At the PBE level, NbTe4W [Cm] (remark: doubtful: it includes the strain energy of another functional's geometry) shows an E<sub>form</sub> of -0.20 eV atom⁻¹.
At the LAK level, Al5P4As [I-4m2] shows an E<sub>form</sub> of -0.72 eV atom⁻¹.
At the LAK level, Fe4SeTe3 [P4mm] (remark: doubtful: it includes the strain energy of another functional's geometry) shows an E<sub>form</sub> of 0.10 eV atom⁻¹.
According to LDA, double perovskite BYNO has an E<sub>form</sub> of -3.47 eV atom⁻¹.
According to PET-OMat-S (machine-learned potential), orthorhombic Fe<sub>2</sub>CoPtB<sub>2</sub> (iron cobalt platinum boride) [Pma2] has an E<sub>form</sub> of -0.18 eV atom⁻¹.
According to r2SCAN+D3(BJ), SnGeSSe3 [P3m1] has an E<sub>form</sub> of -0.32 eV atom⁻¹.
At the PBE level, BaPbHf2O6 [I4mm] shows an E<sub>form</sub> of -3.03 eV atom⁻¹.
At the r2SCAN level, B1 germanium carbide (remark: doubtful: it includes the strain energy of another functional's geometry) shows an E<sub>form</sub> of 1.23 eV atom⁻¹.
At the MACE-MPA-0 (machine-learned potential) level, MgScGaO4 [Imma] shows an E<sub>form</sub> of -2.83 eV atom⁻¹.
At the PBEsol level, Sr2PbSnO6 [Fm-3m] shows an E<sub>form</sub> of -1.98 eV atom⁻¹.
According to revPBE, NaSnP [P4/nmm] (remark: doubtful: it includes the strain energy of another functional's geometry) has an E<sub>form</sub> of -0.06 eV atom⁻¹.
According to r2SCAN+D4, monoclinic ordered CdSe<sub>0.4</sub>Te<sub>0.6</sub> [Cm] (remark: doubtful: it includes the strain energy of another functional's geometry) has an E<sub>form</sub> of -0.61 eV atom⁻¹.